First-principles data

regular Si-Si bond near the nitrided SiO2/Si(001) interface, Si side of interface 1, 1.2 Å in, 1×N + 3×Si bonding / HISS (remark: one site in one model; shallow levels aren't counted) / equilibrium charge state for any Fermi level position in the Si gap: 0.00 e